DFT results

a mean-field microkinetic model on r2SCAN+rVV10//rev-vdW-DF2 (worse than guessing on published processes) predicts that thermal ALD of Mo on Mo(111) using MoCl4 and CH3OH (doses: 10 Pa for 2 s then 100 Pa for 10 s, with 5 s purges) (remark: this model missed its lab check; saturation is unsure, as dense layers rebuild the surface; no growth of Mo, with solid MoCl2 favoured; that may be false, as this functional puts deposition too far uphill) has a net Mo deposition per ALD cycle at 100 °C of 0.00 atoms/nm² and a net Mo deposition per ALD cycle at 200 °C of 0.00 atoms/nm².